DFT results

With r2SCAN+rVV10, we obtain for Cs4SrCdSe4 (I222) a density of 4.31 g/cm³, an energy above competing phases of 64 meV/atom and a cohesive energy of 3.15 eV/atom.
Calculations on Cs3ScBr6 (R-3) with rev-vdW-DF2 yield a density of 3.76 g/cm³ and an energy above competing phases of 41 meV/atom.
Calculations on BaBeO4Si (P63) with DFT-r2SCAN yield a density of 4.36 g/cm³, an energy above competing phases of -15 meV/atom and a cohesive energy of 6.31 eV/atom.
Experiment gives LaGe2 (α-ThSi2 type, I41/amd) a density of 7.059 g/cm³ (pycnometric). Calculations on lanthanum digermanide (LaGe2) (P6/mmm) with DFT-PBE yield a density of 6.43 g/cm³, an energy above competing phases of 39 meV/atom, a cohesive energy of 4.55 eV/atom and a states at Fermi level of 0.70 per eV per atom.
Calculations on KMn3O6 (P21/m) with DFT-r2SCAN yield a density of 3.47 g/cm³, an energy above competing phases of 76 meV/atom and a cohesive energy of 4.77 eV/atom.
Calculations on Au3Ga4Gd2Ir (P4mm) with DFT-r2SCAN yield a density of 11.77 g/cm³, a cohesive energy of 4.36 eV/atom and a states at Fermi level of 0.48 per eV per atom.
With r2SCAN+rVV10, we obtain for O9S2Sb2 (C2) a density of 3.57 g/cm³ and a cohesive energy of 4.24 eV/atom.
With r2SCAN+rVV10, we obtain for CsCuO (Cmcm) a density of 4.67 g/cm³, an energy above competing phases of -50 meV/atom and a cohesive energy of 3.68 eV/atom.
With DFT-PBE, we obtain for O6Re2Sb (C2/c) a density of 8.76 g/cm³, an energy above competing phases of 16 meV/atom, a cohesive energy of 5.59 eV/atom and a states at Fermi level of 0.26 per eV per atom.
Calculations on LiN3Sr2Ti (P4/nmm) with DFT-r2SCAN yield a density of 4.43 g/cm³, a cohesive energy of 4.57 eV/atom and a states at Fermi level of 0.03 per eV per atom.
With DFT-PBE, we obtain for Nd2Se4Sr (I-42d) a density of 6.18 g/cm³ and an energy above competing phases of 7 meV/atom.
With DFT-r2SCAN, we obtain for Ni3Si(BO3)2(CO3)2 (R-3) a density of 4.33 g/cm³, an energy above competing phases of 31 meV/atom and a cohesive energy of 5.90 eV/atom.
Calculations on F3Si (C2/m) with r2SCAN+D4 yield a density of 2.41 g/cm³ and an energy above competing phases of 68 meV/atom.
Calculations on Pt3Rb2Se4 (R-3m) with r2SCAN+rVV10 yield a density of 6.92 g/cm³, an energy above competing phases of 32 meV/atom and a cohesive energy of 4.17 eV/atom.
With r2SCAN+rVV10, we obtain for Cs2V4O11 (Pmm2) a density of 3.81 g/cm³, an energy above competing phases of 10 meV/atom and a cohesive energy of 5.67 eV/atom.
With DFT-r2SCAN, we obtain for Co3FeNiSe5 (C2) a density of 5.46 g/cm³, a cohesive energy of 3.90 eV/atom and a states at Fermi level of 0.195 per eV per atom.
Calculations on PbBiTe2Br (R3m) with r2SCAN+rVV10 yield a density of 7.12 g/cm³, an energy above competing phases of 23 meV/atom and a cohesive energy of 2.96 eV/atom.
In experiments on BaBr3Cs (phase not stated), the density is 3.8 g/cm³ (single crystal, Eu-doped). Calculations on BaBr3Cs (Cmcm) with DFT-r2SCAN yield a density of 4.00 g/cm³, an energy above competing phases of 54 meV/atom and a cohesive energy of 3.64 eV/atom.
Calculations on B2CsO6Ta (Amm2) with DFT-r2SCAN yield a density of 4.90 g/cm³ and a cohesive energy of 6.57 eV/atom.
Calculations on InNi2Y2 (Cmmm) with DFT-PBE yield a density of 6.58 g/cm³, an energy above competing phases of -43 meV/atom, a cohesive energy of 4.58 eV/atom and a states at Fermi level of 0.59 per eV per atom.
Calculations on Li2SnTeI2 (I4/mmm) with r2SCAN+rVV10 yield a density of 4.88 g/cm³, an energy above competing phases of 31 meV/atom and a cohesive energy of 2.99 eV/atom.
Calculations on Rh2WZn (Fm-3m) with DFT-r2SCAN yield a density of 13.23 g/cm³, a cohesive energy of 5.19 eV/atom and a states at Fermi level of 1.09 per eV per atom.
Calculations on FePa2Sb4 (P-4m2) with r2SCAN+rVV10 yield a density of 9.69 g/cm³, a cohesive energy of 4.78 eV/atom and a states at Fermi level of 0.407 per eV per atom.
With DFT-r2SCAN, we obtain for Li3Nb4S8 (P-3m1) a density of 4.29 g/cm³, an energy above competing phases of 24 meV/atom, a cohesive energy of 5.06 eV/atom and a states at Fermi level of 0.20 per eV per atom.